Calculations on a sheet of GeSb2Te4 with HSE06@PBE yield a calculated smallest direct gap of 0.877 eV.